compound & space group & method & result \\
\hline
La$_2$CoGa$_{10}$ & I4/mmm, tetragonal & MACE-MPA-0 (machine-learned potential) & lowest optical phonon at the zone centre (negative if imaginary) 23.23 cm⁻¹ \\
Zn$_4$Se$_3$S & P$\bar{4}$3m, cubic & HSE06 hybrid DFT & theoretical band gap 2.66 eV \\